When a sheet of HgNO3I (Pnma) (2 layers) is calculated with r²SCAN+D3(BJ), the mean electron mass is 1.32 m_e.